With DFT-LDA, we obtain for the (110) surface of CaMgCu in P21/c (8.3 Å film) an electron work function of 2.93 eV. With GGA-PBEsol, we obtain for the (100) surface plane of HgZrS2 in C2/c, no. 15 (15.5 Å slab) an electron work function of 5.16 eV. Calculations on a (100) film of LaPtAuAl2 (about 9 Å thick (on the ordered crystal's own axes), with Ga for the outermost Al) with HSE yield an electron work function of 3.84 eV. With SOGGA, we obtain for a (100) thin film of Cu2YbSi2 (~8 Å thick, outermost Cu replaced by Ag) an electron work function of 4.29 eV. Calculations on the (11-20) surface of Fe2Co in P-3m1 (7.9 Å film) with r2SCAN+rVV10 yield an electron work function of 4.99 eV. Calculations on the (101) surface plane of Ba4AsP in P4/mmm, no. 123 (17.6 Å slab) with GGA-PBEsol yield an electron work function of 1.98 eV. Calculations on the (010) surface of HfZr3S6 in C2/m (10.7 Å film) with GGA-PBEsol yield an electron work function of 4.12 eV. With WC, we obtain for a (100) thin film of MoTa4 (~11 Å slab cut parallel to {210} of the cubic parent structure, with Nb occupying the outermost Ta sites) an electron work function of 3.53 eV.